DFT results

Calculations on the gas-phase ion-pair formation e⁻ + AlCpH → AlCp⁺ + H⁻ + e⁻ with B2GP-PLYP-D3(BJ)//ωB97X-D3(BJ) (remark: not checked against measurements) yield a thermochemical threshold energy at 0 K of 8.16 eV.